DFT results

r2SCAN0 run on calcium ferrite-type Al2CaO4 (remark: without LO-TO splitting) finished: highest-frequency Γ mode without LO–TO splitting = 823 1/cm
r2SCAN+rVV10 run on Bi2Sr2Se5 (space group P-3m1) finished: max. principal κL (300 K, BTE, r2SCAN) = 2.57 W m-1 K-1
r²SCAN run on TaMnCu6Se8 (space group F-43m) finished: volume per atom = 22.4 A^3/atom
rev-vdW-DF2 run on Zr3Te4S2 (space group C2/m) finished: mass density = 5.54 g/cm³, decomposition energy (negative if stable) = 34 meV atom⁻¹, density of states at the Fermi level = 0.21 per eV per atom
r2SCAN+rVV10, with independent particles run on Sn3In2Na (space group P-3m1) finished: optical constant k of the film at 193 nm = 1.83, thin-film refractive index (n) at λ = 193 nm = 0.37
r²SCAN run on Ta3GeC (space group Cmcm) finished: B0 = 243 GPa
r2SCAN+rVV10 run on SrPt2 (space group Fd-3m), (111) surface finished: WF = 2.79 eV
r2SCAN with the gap of HSE06, with independent particles run on CdI2-type GeI2 (space group P-3m1) finished: largest principal refractive index at 1310 nm = 2.98
revTPSS run on Pd3Mn2 (space group I4/mmm) finished: maximum atomic magnetic moment μ_max = 3.75 μ_B, saturation magnetisation μ_0M_s = 0.00 T, magnitude of the spin polarisation of the Fermi-level density of states = 0.00 %, energy gain of the FM state over the most stable alternative spin configuration = -261 meV per magnetic atom; vs measured: Mn0.80Pd1.20 (alloy, CuAuI type, P4/mmm): ordered moment 4.2 μB (for Mn, 298 K, neutron diffraction)
Meep, on r2SCAN run on Cs2Cr3Te6 (space group C2/m) finished: polarization extinction ratio (PER) of the wire grid at 365 nm = 16.8 dB, optical transmission through the wire-grid polarizer (WGP) at 365 nm = 70 %
HSE06 run on ZnAg2SiTe4 (space group I-4), temperature: 300 finished: κL along the highest-κL direction (BTE, HSE06, 300 K) = 1.41 W m-1 K-1, directionally averaged lattice thermal conductivity κL of the isotopically pure crystal at room temperature from the HSE06 phonon BTE = 1.42 W m-1 K-1, four-phonon scattering fraction for heat-carrying phonons at room temperature (BTE, HSE06) = 21.3 %, thermal-conductivity-weighted median phonon mean free path at room temperature from HSE06 BTE calculations = 74.2 nm, κL along a at room temperature (HSE06, BTE) = 1.41 W m-1 K-1, lattice thermal conductivity along the b axis at room temperature from the Boltzmann transport equation with HSE06 = 1.41 W m-1 K-1
r²SCAN run on Sn2Zr6O (space group P4/mnc) finished: formation energy = -0.93 eV per atom